rev-vdW-DF2//r²SCAN+rVV10 run on fluorine-terminated m-ZrO2(-111) with a F surface density of 18.0 nm⁻², reaction Zr* + F* + Sn(acac)2(g) → Zr(acac)* + SnF(acac)(g) at a top Zr atom (originally bonded to 6 F; already out on the surface, 6.4 Å from its lattice site), 1.33 nm² cell of a rebuilt version of the surface (remark: not checked against measurements; includes a rearrangement of the surface; the surface has many rebuilt forms, and lower ones may exist; the surface is metastable, as it has a lower form) finished: reaction energy of ligand uptake = -1.00 eV
r²SCAN+rVV10 run on FeCl2 surface with (10-14) orientation, reaction Fe* + pyridine(g) → Fe(py)* (py = pyridine) at a top Fe atom (originally bonded to 5 Cl), surface area of 1.50 nm² per cell (remark: not checked against measurements) finished: reaction energy of ligand uptake = -1.25 eV
r²SCAN+rVV10 run on (01-12) GaF3 at the fivefold site, reaction Ga* + pyridine(g) → Ga(py)* (py = pyridine) at a top Ga atom (originally bonded to 5 F), surface area of 2.01 nm² per cell (remark: not checked against measurements) finished: reaction energy of ligand uptake = -2.30 eV
HSE06-D3(BJ)//r²SCAN+rVV10 run on MgF2 surface with (110) orientation, reaction Mg* + F* + Zn(C2H5)2(g) → Mg(C2H5)* + ZnF(C2H5)(g) at a top Mg atom (originally bonded to 5 F), surface area of 1.58 nm² per cell (remark: not checked against measurements) finished: reaction energy of ligand uptake = 2.26 eV
rev-vdW-DF2//r²SCAN+rVV10 run on anatase TiO2(101) covered with 10.3 F per nm², reaction Ti* + F* + H2(g) → TiH* + HF(g) at a top Ti atom (originally bonded to 4 O and 2 F), surface area of 1.16 nm² per cell (remark: not checked against measurements; a state may be metastable) finished: reaction energy of ligand uptake = 1.76 eV
HSE06-D3(BJ)//r²SCAN+rVV10 run on β-Ga2O3 (010), clean surface, reaction Ga(dmae)2* + Hdmae(g) → Ga(dmae)3* + H* (on O) (dmae = 2-dimethylaminoethoxide) at a top Ga atom (originally bonded to 3 O), surface area of 1.37 nm² per cell (remark: not checked against measurements; a state may be metastable; crowded by its periodic images; the surface is metastable, as it has a lower form) finished: reaction energy of ligand uptake = -1.23 eV
HSE06-D3(BJ)//r²SCAN+rVV10 run on YF3(010) with an extra YF3 formula unit, reaction Y(acac)* + F* + Sn(acac)2(g) → Y(acac)2* + SnF(acac)(g) at the added Y atom (originally bonded to 6 F), surface area of 1.66 nm² per cell (remark: not checked against measurements) finished: reaction energy of ligand uptake = -0.17 eV
rev-vdW-DF2//r²SCAN+rVV10 run on amorphous SiO2 with 1.4 free OH per nm², reaction Si(OiPr)* + iPrOH(g) → Si(OiPr)2* + H* (on O) at a top Si atom (originally bonded to 4 O), 1.45 nm² cell (remark: not checked against measurements; a state may be metastable; another Si also takes a fifth neighbour, which the equation doesn't show; one patch of a glass that a learned potential made; the site is in a strained three-membered ring; the surface is metastable, as it has a lower form) finished: reaction energy of ligand uptake = -0.85 eV
rev-vdW-DF2//r²SCAN+rVV10 run on SrF2 surface with (111) orientation, reaction Sr* + F* + SiI4(g) → SrI* + SiFI3(g) at a top Sr atom (originally bonded to 7 F), surface area of 1.29 nm² per cell (remark: not checked against measurements) finished: reaction energy of ligand uptake = -0.61 eV
HSE06-D3(BJ)//r²SCAN+rVV10 run on F-terminated α-Al2O3(0001) (15.3 F/nm²), reaction Al(NH2)* + F* + NH3(g) → Al(NH2)2* + HF(g) at a top Al atom (originally bonded to 3 O and 3 F), surface area of 1.37 nm² per cell (remark: not checked against measurements; a state may be metastable) finished: reaction energy of ligand uptake = 0.79 eV
r²SCAN+rVV10 run on β-ZrF4(100) plus one ZrF4 formula unit, reaction ZrH* + F* + SiH4(g) → ZrH2* + SiH3F(g) at the added Zr atom (originally bonded to 6 F), surface area of 1.54 nm² per cell (remark: not checked against measurements) finished: reaction energy of ligand uptake = 0.63 eV
ωB97M-V//r²SCAN+rVV10 run on amorphous HfOF2 model, reaction HfH* + F* + SiH4(g) → HfH2* + SiH3F(g) at a top Hf atom (originally bonded to 6 F), surface area of 1.39 nm² per cell (remark: not checked against measurements; one site of one small amorphous model) finished: reaction energy of ligand uptake = 0.93 eV